First-principles data

V₄Pt [Fmmm, no. 69], external pressure of 12 GPa; DFT (r2SCAN); electronic DOS in a window of about ±0.2 eV centered on the Fermi energy 1.037 states/eV per atom; VRH shear modulus G 62.69 GPa; E_VRH 174.3 GPa; Poisson's ratio (Hill) 0.390; longitudinal acoustic velocity (polycrystalline average) 5.855 km s⁻¹; polycrystalline shear wave velocity 2.483 km s⁻¹